Tc at the Ga position in monoclinic gallium(III) oxide (charge +2, spin 1, on the Ga site with 6 O at a mean 2.00 Å, about C1 symmetry, nucleus: Tc with 6 O at 1.84 to 2.05 Å, part of the defect and with the most spin) was studied in PBEsol on HSE06 geometries (remark: transition-metal guests' couplings missed their lab check; the orbital term is left out, and may be large), where its isotropic ⁹⁹Tc hyperfine coupling a equals -219 MHz and its axial ⁹⁹Tc hyperfine coupling b (A∥ = a + 2b) equals 59.4 MHz.
Tc on Mg's site in MgO (Fm-3m) (charge +3, spin 1, about D4h symmetry, nucleus: Tc with 6 O at 1.93 to 2.01 Å, part of the defect and with the most spin) was studied in DD-PBE0 on HSE06 geometries (remark: transition-metal guests' couplings missed their lab check; the orbital term is left out, and may be large), where its isotropic ⁹⁹Tc hyperfine coupling a equals -376 MHz and its axial ⁹⁹Tc hyperfine coupling b (A∥ = a + 2b) equals 69.9 MHz.
Within HSE06, Tc at the Ge position in rutile germania (P4₂/mnm) (charge 0, spin 3/2, about D2h symmetry, nucleus: Tc with 6 O at 1.97 to 1.98 Å, part of the defect and with the most spin) (remark: transition-metal guests' couplings missed their lab check; the orbital term is left out, and may be large) is found to have an isotropic ⁹⁹Tc hyperfine coupling a of -326 MHz and an axial ⁹⁹Tc hyperfine coupling b (A∥ = a + 2b) of -5.63 MHz.